DFT results

Pb3Se2Te (space group C2/c) by GGA-PBEsol (remark: without LO-TO splitting) -> top optical phonon 130 cm⁻¹
LaPd2Au (space group P4/mmm) by HSE (remark: without LO-TO splitting) -> top optical phonon 146 cm⁻¹
Ge9C (space group R3m), using the Si9C cell parameters by GGA-PBEsol (remark: without LO-TO splitting) -> top optical phonon 684 cm⁻¹
Al5As4Sb (space group I-4), ε_[001] = -0.8%, uniaxial by r²SCAN (remark: without LO-TO splitting) -> top optical phonon 353 cm⁻¹
Hf2Ta3Pt (space group R-3m) by GGA-PBEsol (remark: without LO-TO splitting) -> top optical phonon 250 cm⁻¹
PbHOBr (space group P6_3mc) by GGA-PBEsol (remark: without LO-TO splitting) -> top optical phonon 3556 cm⁻¹
ZrAuHg4 (space group P6/mmm) by r²SCAN (remark: without LO-TO splitting) -> top optical phonon 131 cm⁻¹
VAs2 (space group P6_422) by HSE (remark: without LO-TO splitting) -> top optical phonon 218 cm⁻¹
Sc3Sn (space group P6_3/mmc) by CHGNet 0.3.0 (machine-learned potential) (remark: without LO-TO splitting) -> top optical phonon 176 cm⁻¹
CaIn2TiO6 (space group R3), P = 9 GPa by r²SCAN (remark: without LO-TO splitting) -> top optical phonon 685 cm⁻¹
Ag2Cd2In2TeSe5 (space group P1) by r²SCAN (remark: without LO-TO splitting) -> top optical phonon 220 cm⁻¹
Zr2Rh6B (space group Fm-3m) by HSE (remark: without LO-TO splitting) -> top optical phonon 617 cm⁻¹